Formula & Symmetry & System & Method & Volume [Å³ per atom] \\
\hline
ScCu$_{2}$Ga$_{3}$ & P6/mmm, no. 191 & - & PET-OMat-S (machine-learned potential) & 15.9 \\
CsRbTeF$_{6}$ & P3, no. 143 & +0.5% biaxial strain parallel to (0001) & LDA & 17.4 \\